Simulation summary

HSE06 hybrid DFT predicts that Mg₃S₂Se [No. 9] has a mean nearest-neighbour (NN) distance of sulfur for a coordination number of 4 of 2.459 Å.